DD-PBE0 predicts that C2H2O4 (space group P21/c) (at 3 GPa) has a computed smallest direct gap of 7.186 eV. HSE12s gives Ti2Co2Cu (space group Immm) an average DOS within approximately ±0.2 eV of the Fermi level of 0.426 states/eV per atom. DFT (PBEsol) gives ZrGeSiN4 (space group Imma) (remark: doubtful) a directional harmonic mean hole mass ⟨1/mh*⟩⁻¹ of 0.712 mₑ. hybrid DFT (HSE06) predicts that SrGe4O9 (space group C2) (remark: doubtful) has a directional harmonic mean hole mass ⟨1/mh*⟩⁻¹ of 1.652 mₑ.